Calculated properties

DFT-HSE06 run on elpasolite-type F6FeK2Li, Cl dopant on a F site, 1/24 substitution finished: substitution energy = 2.6 eV
DFT-r2SCAN run on Cu5GePt2 (Pbam), Ag dopant on a Pt site, 1/8 substitution finished: substitution energy = 1.3 eV
PET-OMat-S (machine-learned potential) run on hexagonal chromium disilicide, Be dopant on a Si site, 1/18 substitution finished: substitution energy = -0.3 eV
r2SCAN+rVV10 run on Co6MgP4 (P-6m2), As dopant on a P site (9-fold site), 1/12 substitution finished: substitution energy = 1.5 eV